Calculated properties

According to r²SCAN, BaSn3O4 in P-62c (element: Sn) has a ¹¹⁹Sn IS range over all sites of 0.00 mm/s and a ¹¹⁹Sn quadrupole splitting of 2.31 mm/s.